Pd2Se3S in Pc, No. 7
functional: DFT (r2SCAN)
remark: doubtful: it includes the strain energy of another functional's geometry
ΔHf: -0.31 eV/atom